Calculated properties

monoclinic zirconia, platinum diffusing interstitially, path: the lowest for long-range travel along one line, charge +2 by GGA-PBEsol (remark: a rival form or path lies close; not checked against measurements) -> lowest eigenvalue of the saddle-point elastic dipole tensor relative to the orientation-averaged ground state (positive for lattice expansion) -2.2 eV, second-largest eigenvalue of the migration dipole tensor P_sad − ⟨P_gs⟩, ground state averaged over its orientations, positive sign for dilation 14.0 eV, highest principal value of the activation elastic dipole tensor (saddle point minus orientation-averaged ground state, positive for expansion) 17.8 eV